| crystal | space group | method | result | measured |
|---|---|---|---|---|
| YCrO₄ | I4₁/amd | revTPSS | elastic modulus C33 298 GPa; elastic modulus C44 44.6 GPa; elastic modulus C66 11.2 GPa | - |
| KTaO3 | Pm-3m | SCAN | K0 214 GPa | bulk modulus 235 GPa (cubic perovskite, adiabatic) |